Calculated properties

rev-vdW-DF2 run on the reaction Ru(Me-amd)2(CO)* → Ru(Me-amd)(CO)* + Me-amd* on Al-terminated RuAl(100), Me-amd: N,N'-dimethylacetamidinate (remark: the barrier may be too low, as DFT didn't follow the whole path) finished: Ru-N distance in the transition state (breaking bond) = 2.96 Å, magnitude of the transition state's imaginary frequency (rigid slab) = 31 cm-1, net Bader charge on the adsorbate in the transition state = -2.97 e, zero-point correction to the forward barrier = -0.04 eV
rev-vdW-DF2 run on reaction Ru(Me-amd)(CO)2* → Ru(CO)2* + Me-amd* on Ru(10-11), Me-amd: N,N'-dimethylacetamidinate finished: Ru-N distance in the transition state (breaking bond) = 2.69 Å, magnitude of the transition state's imaginary frequency (rigid slab) = 219 cm-1, net Bader charge on the adsorbate in the transition state = -1.10 e, zero-point correction to the forward barrier = -0.03 eV
rev-vdW-DF2 run on reaction Ru(Me-amd)2(CO)* → Ru(Me-amd)(CO)* + Me-amd* on Ru/Si-terminated CsCl-type RuSi(110), Me-amd: N,N'-dimethylacetamidinate finished: Ru-N distance in the transition state (breaking bond) = 2.94 Å, magnitude of the transition state's imaginary frequency (rigid slab) = 71 cm-1, net Bader charge on the adsorbate in the transition state = -1.05 e, zero-point correction to the forward barrier = -0.02 eV